First-principles data

FePd4 [I4/m] | r2SCAN meta-GGA | site moments (Fe): 3.56 μB | site moments (Pd): 0.29 μB
MnTe10Ti5 [P-1] | r²SCAN+rVV10 | site moments (Mn): 4.15 μB